Computed values

With r2SCAN+D3(BJ)-ATM, we obtain for nitrogen at the sulfur position (site 4 of 6) in trigonal TaWMoS6 (No. 156) (1 in 24) a mean density of states in a window of roughly ±0.4 eV centred on E_F of 0.258 states/eV per atom.

Calculations on germanium at the tin position in orthorhombic AgCu2Sn (No. 31) (1 in 8) with PBEsol yield a mean density of states in a window of roughly ±0.4 eV centred on E_F of 0.266 states/eV per atom.

Calculations on Ca substituting for La (next to 8 La, 2 Pb and 2 Sn) in La6PbSn (P4/mmm) (16.7% Ca) with PBEsol yield a mean density of states in a window of roughly ±0.4 eV centred on E_F of 1.220 states/eV per atom.

With r²SCAN, we obtain for a neutral aluminum-site vacancy in monoclinic Mg2AlIn (No. 10) (32-atom cell) a mean density of states in a window of roughly ±0.4 eV centred on E_F of 0.369 states/eV per atom.

Calculations on germanium at the silicon position (site 1 of 4) in monoclinic TiPt3Si4 (No. 6) (1 in 16) with PBE yield a mean density of states in a window of roughly ±0.4 eV centred on E_F of 0.506 states/eV per atom.

Calculations on rhombohedral Hf2CO (No. 166) with AM05 yield a mean density of states in a window of roughly ±0.4 eV centred on E_F of 0.271 states/eV per atom.

With rev-vdW-DF2, we obtain for arsenic at the sulfur position (next to 3 Ta) in hexagonal TaMoS4 (No. 187) (1 in 16) a mean density of states in a window of roughly ±0.4 eV centred on E_F of 0.367 states/eV per atom.

With rev-vdW-DF2, we obtain for iodine at the tellurium position (site 1 of 8) in trigonal Ti2WMoTe8 (No. 156) (1 in 24) a mean density of states in a window of roughly ±0.4 eV centred on E_F of 0.437 states/eV per atom.